- amorphous Ga-Zn oxide (Ga:Zn = 5:1), O atom (neighbours Ga at 1.80 Å (which has 4 O), Ga at 1.92 Å (6 O), Zn at 1.95 Å (4 O)), defect-free, quenched sample 7: r2SCAN ΔSCF (remark: not checked against measurements; a learned potential made the glass) O 1s core-level binding energy shift relative to the O average in the defect-free film -0.34 eV
- amorphous HfO₂ on an amorphous In₃GaZn₂O₈ substrate, O atom (bonded to 1 H at 0.96 Å and 3 Hf at 2.12 to 2.73 Å; bonded to the added H; 1.6 Å into the amorphous HfO2 from the interface) at interstitial H (charge +1; 0.7 Å into the amorphous HfO2 from the interface) in a stack: r2SCAN ΔSCF on HSE06 geometries (remark: atoms' shifts narrowly missed their lab check; one small model of the interface) O 1s XPS peak shift toward higher binding energy from the average position inside the amorphous HfO₂ before the defect is introduced 2.39 eV
- clean Ta(110), O atom (in C3H7O; bonded to C, and to 3 Ta of the surface) of reacted iPrOH (split into C3H7O (on Ta) and H (on Ta)), coverage 0.81 per nm²: r2SCAN ΔSCF on r2SCAN+rVV10 geometries (remark: not checked against measurements; other products may be lower) core-level O 1s binding-energy shift (relative to O bonded to H and C in gaseous iPrOH, after adding the adsorbate-free surface's work function) -1.45 eV, initial-state part of the O 1s shift (relative to O bonded to H and C in gaseous iPrOH, after adding the adsorbate-free surface's work function) 2.65 eV, final-state (screening) part of the O 1s shift (relative to O bonded to H and C in gaseous iPrOH, after adding the adsorbate-free surface's work function) -4.10 eV
- amorphous In-Ga-O with In:Ga = 1:2, O atom (neighbours Ga at 1.88 Å (which has 5 O), Ga at 2.08 Å (5 O), In at 2.17 Å (5 O), In at 2.34 Å (5 O); 1.56 Å from the defect) at an O vacancy (charge +2; the missing O was bonded to 2 In and 1 Ga; nearest metals Ga at 2.0 Å, In at 2.1 Å, In at 2.5 Å, In at 3.0 Å and In at 3.2 Å): LAK ΔSCF on r2SCAN geometries (remark: not checked against measurements; a learned potential made the glass; without the cell's charged background, about 0.2 eV higher per unit of positive charge) O 1s core-level binding energy shift relative to the O average in the defect-free film 0.53 eV
- (0001)-oriented α-Al₂O₃ with its surface hydroxylated to 15.3 bridging OH per nm², O atom (in a molecule with no bond to the surface; bonded to C and Si; one of 3 alike) of intact adsorbed (3-aminopropyl)triethoxysilane, coverage 0.73 per nm²: HSE06 ΔSCF on r2SCAN+rVV10 geometries (remark: not checked against measurements) core-level O 1s binding-energy shift (relative to O bonded to C and Si in gaseous APTES) -0.11 eV
- amorphous In-Ga-O with In:Ga = 1:5, O atom (neighbours Ga at 1.84 Å (which has 4 O), Ga at 1.88 Å (4 O), In at 2.26 Å (6 O); 3.8 Å from the defect) at an O vacancy holding one H (charge +1; as H on metal; the missing O was bonded to 3 Ga; nearest metals Ga at 1.5 Å, Ga at 1.9 Å, Ga at 3.4 Å, Ga at 3.6 Å and Ga at 3.6 Å): r2SCAN ΔSCF (remark: not checked against measurements; a learned potential made the glass; includes a lasting rearrangement of the glass; without the cell's charged background, about 0.2 eV higher per unit of positive charge) O 1s core-level binding energy shift relative to the O average in the defect-free film 0.26 eV
- amorphous In-Ga-O with In:Ga = 2:1, O atom (neighbours Ga at 2.00 Å (which has 6 O), In at 2.09 Å (6 O), In at 2.14 Å (6 O), In at 2.24 Å (6 O)), defect-free, quenched sample 3: HSE06 ΔSCF on r2SCAN geometries (remark: not checked against measurements; a learned potential made the glass) O 1s core-level binding energy shift relative to the O average in the defect-free film -0.37 eV
- amorphous Al2O3 on amorphous InGaZnO4, O atom (bonded to 2 Ga at 1.82 Å and 1 Zn at 1.92 Å; 3.0 Å from the defect's centre; 2.5 Å into the amorphous InGaZnO4 from the interface) at an O vacancy with added S (charge 0; 2.6 Å into the amorphous InGaZnO4 from the interface) in a stack: HSE06 ΔSCF (remark: atoms' shifts narrowly missed their lab check; one small model of the interface) O 1s XPS peak shift toward higher binding energy from the average position inside the amorphous InGaZnO₄ before the defect is introduced 0.35 eV
- α-cristobalite SiO2(101) with 4.9 single silanols per nm², O atom (in C6H15O6Si; bonded to C and O) of the adsorbed product of the step O-Si(OEt)3* + O3 → O-Si(OEt)2(OCHMe-OOOH)* (earlier: Si(OEt)4 binds at O-H and loses OEt as EtOH), coverage 0.61 per nm²: HSE06 ΔSCF on r2SCAN+rVV10 geometries (remark: not checked against measurements; the product may have lower forms) O 1s BE shift (reference: O attached to O in O₃ vapor) -2.10 eV
- amorphous In-Ga-Zn oxide (In:Ga:Zn = 2:1:2), O atom (neighbours In at 2.06 Å (which has 4 O), In at 2.10 Å (6 O), In at 2.23 Å (5 O); 2.81 Å from the defect) at interstitial H (charge -1; as H on metal; nearest metals Zn at 1.6 Å, In at 1.9 Å, Ga at 3.4 Å, Zn at 3.5 Å and Zn at 3.5 Å): LAK ΔSCF on r2SCAN geometries (remark: not checked against measurements; a learned potential made the glass; usually not the lowest form at this charge; without the cell's charged background, about 0.2 eV higher per unit of positive charge) O 1s core-level binding energy shift relative to the O average in the defect-free film -0.82 eV
- amorphous Al2O3 on β-Ga2O3(-201), O atom (bonded to 3 Al at 1.78 to 1.93 Å; 2.3 Å from the defect's centre; 4.6 Å into the amorphous Al2O3 from the other interface) at an O vacancy (charge 0; 5.4 Å into the amorphous Al2O3 from the interface) in a stack: PBEsol ΔSCF on HSE06 geometries (remark: atoms' shifts narrowly missed their lab check; one small model of the interface; the glass has partly ordered) ΔBE (O 1s, same atom, with defect minus without) -0.49 eV, O 1s core-level shift in the initial-state approximation, with respect to the same atom in the absence of the defect -0.42 eV, screening part of the defect-induced O 1s core-level shift (same atom, with vs. without the defect) -0.07 eV
- amorphous In-Ga-Zn oxide (In:Ga:Zn = 1:4:1), O atom (of a hydroxyl; neighbours Ga at 1.97 Å (which has 5 O), In at 2.15 Å (6 O), Zn at 2.21 Å (5 O); H at 0.997 Å; 1.0 Å from the defect) at interstitial H (charge +1; as a hydroxyl; nearest metals Zn at 2.5 Å, Ga at 2.6 Å, In at 2.6 Å, Ga at 2.8 Å and Ga at 2.8 Å): r2SCAN ΔSCF (remark: a learned potential made the glass; includes a lasting rearrangement of the glass; without the cell's charged background, about 0.2 eV higher per unit of positive charge) O 1s core-level binding energy shift relative to the O average in the defect-free film 1.17 eV
- amorphous SiO₂ with a monoclinic HfO₂(001) overlayer, O atom (bonded to 1 H at 0.97 Å and 2 Hf at 2.03 to 2.18 Å; bonded to the added H; 0.1 Å into the monoclinic HfO2 from the interface) at an O vacancy with added 2 H (charge +4; 0.5 Å into the amorphous SiO2 from the interface) in a stack: HSE06 ΔSCF (remark: atoms' shifts narrowly missed their lab check; one small model of the interface; atoms move off their sites; the passivant doesn't stay bonded at the defect) ΔBE (O 1s, same atom, with defect minus without) 3.74 eV
- clean Ti(0001), O atom (in CO; bonded to C, and to 3 Ti of the surface) of the adsorbed product of the step CoCp(CO)2 → Co(C5H5)(CO)* + CO*, coverage 0.84 per nm²: RPBE ΔSCF on r2SCAN+rVV10 geometries (remark: not checked against measurements; the product may have lower forms) ΔEB(O 1s) + Φ(adsorbate-free surface), relative to gaseous (C5H5)Co(CO)2, O bonded to C -2.19 eV
- HfZrO₄ (Pc), La-on-Zr substitution neighboring an Y-on-Zr substitution, polar orthorhombic phase, Hf and Zr in alternate (001) planes, charge 0, atom: O with 1 O at 1.50 Å, 1 Zr at 2.20 Å, 1 Y at 2.32 Å and 1 Hf at 2.38 Å, 2.3 Å from the defect: r2SCAN ΔSCF (remark: such values missed their lab check) ΔEB(O 1s) relative to the same site in the perfect lattice 2.93 eV, O 1s XPS chemical shift vs. the mean of all oxygen sites in the defect-free crystal 2.71 eV, initial-state component of the oxygen 1s XPS chemical shift, referenced to the same crystallographic site in the defect-free host 2.92 eV, screening contribution to the O 1s binding-energy shift with respect to the corresponding site in the pristine crystal 0.01 eV
- SiO₂/GaN(11̄00), O atom (bonded to 1 Si at 1.61 Å and 1 Ga at 1.78 Å with an angle of 140°; 2.9 Å from the defect's centre; 1.2 Å into the amorphous SiO2 from the interface) at an N vacancy (charge +1; 0.6 Å into the GaN from the interface) in a stack: r2SCAN ΔSCF on HSE06 geometries (remark: atoms' shifts narrowly missed their lab check; one small model of the interface; atoms move off their sites) O 1s XPS peak shift toward higher binding energy from the average position inside the amorphous SiO₂ before the defect is introduced -0.71 eV